First-principles data

According to r²SCAN+rVV10, AuCaBr4 in P21/c, monoclinic has an energy above the convex hull of 53 meV per atom, an atomisation energy per atom of 3.17 eV per atom, a ρ of 5.17 g/cm³ and a ΔEf with SOC of -1.165 eV per atom.